DFT results

r²SCAN+SOC run on Ba2ZnAl (R3m) finished: theoretical band gap = 0.00 eV
HSE06 run on (100)-oriented monoclinic Pb4SSe3 surface (P2_1/m, #11), thickness t = 8.6 Å finished: theoretical band gap = 1.70 eV
r²SCAN run on (010)-oriented monoclinic La3PtCu surface (C2/m, #12), thickness t = 4.0 Å finished: theoretical band gap = 0.00 eV
HSE06 run on Hf2Co4Ga3 (C2/m), (110) surface, 11.1 Å film finished: theoretical band gap = 0.00 eV
r²SCAN run on orthorhombic Pd6In2SnSb (Pmm2, #25) finished: theoretical band gap = 0.00 eV
HSE06 run on (0001)-oriented hexagonal ScTi3In3 surface (P6_3/m, #176), thickness t = 7.0 Å finished: theoretical band gap = 0.00 eV
r²SCAN run on (101)-oriented rutile-type WO2 surface, thickness t = 7.1 Å finished: theoretical band gap = 0.00 eV
HSE06 run on BaIrGa2 (R-3m), (11-20) surface, 12.8 Å film finished: theoretical band gap = 0.00 eV
HSE06 run on rhombohedral Sc2Hf2Zr (R-3m, #166) finished: theoretical band gap = 0.00 eV
PBEsol run on NaCu3ZrSe2S2 (Cmm2) finished: theoretical band gap = 1.32 eV
PBEsol run on Rb2MnCu2Te4, (110) film, about 8 Å thick (on the ordered crystal's own axes), with Se for the outermost Te finished: theoretical band gap = 0.00 eV
r²SCAN run on ZrFe2Al (Immm) finished: theoretical band gap = 0.00 eV